First-principles data

crystal; space group; case; theory; remark; total magnetic moment per atom [μ_B/atom]; expt.
Cd2MnI5Cl; Cm, monoclinic; +3% strain along the [100] axis, no transverse cell relaxation; HSE06 hybrid DFT; -; 0.56; -
W2CrFe; Fm-3m, cubic; same cell size and shape as Ta2CrFe; WC; doubtful: the run may have ended in a false, metastable or unconverged electronic or spin state; 0.00; -
MnPt5; Cmmm, orthorhombic; (010) in-plane biaxial strain of -2%; HISS; -; 1.06; -
Rb2CrBr4; I4/mmm; on the lattice of Rb2CrCl4; OFR2; -; 0.57; -
MoTe3S8; R-3m; -; HISS; -; 0.17; -
VGeO4; I-4, tetragonal; -; MS-PBEl; -; 0.17; -
TiCo2Al2; I4/mmm, tetragonal; -; rVV10+SOC; -; 0.51; -
BaCoPtP2; I-4m2, tetragonal; -; HSE06 hybrid DFT; -; 0.43; -
CoPt2; Immm, orthorhombic; same cell size and shape as RhPt2; HSE06 hybrid DFT; -; 0.98; -
ScMnRh2; P4/mmm, tetragonal; -; GGA-PBEsol; -; 1.07; -
Mo3S4Se2; P3m1, trigonal; same cell size and shape as Zr3S4Se2; HISS; -; 0.67; -
Nb5Fe; P4/mmm, tetragonal; -; GGA-PBEsol; doubtful; 0.06; -
WV3S8; P-6m2, hexagonal; -; r2SCAN meta-GGA; -; 0.24; -
γ′-tetrairon mononitride; Pm-3m, cubic; -; MS-B86bl; -; 2.11; saturation moment per atom = 1.8 μB (γ', 0 K)
MnAsSe4; P-1, triclinic; -; rVV10; -; 0.39; -
VPd3; Pm-3m; +1.5% uniaxial strain along [111]; HISS; "not the ground state; doubtful"; 0.79; -
MnPt (platinum manganese); Pmma, orthorhombic; -; DFT-LDA; "not the ground state; doubtful: it relaxed to a cell whose proportions differ from the given one's by over 8%"; 0.22; -
ErWO4; Cmmm, orthorhombic; -; GGA-PBEsol; doubtful; 0.33; -
TiPtCoAl; F-43m, cubic; -; HSE06 hybrid DFT; not the ground state; 0.50; -
Mg2ZnY2Mn; I4mm, tetragonal; -; GGA-PBEsol; -; 0.56; -
tetragonal copper nitroprusside (FeCuC5N6O); -; (001) in-plane biaxial strain of +1.2%; HSE06 hybrid DFT; -; 0.07; -
TaRuFeZn; Imm2, orthorhombic; -; r2SCAN meta-GGA; -; 0.24; -
α-cobalt metal; P6_3/mmc, hexagonal; under +1.5% shear between [1-100] and [0001]; GGA-PBEsol; -; 1.58; unstrained Co (P63/mmc): saturation moment per atom = 1.74 μB (0 K)
FeNiSi2; P4/mmm, tetragonal; -; DFT-LDA; -; 0.10; -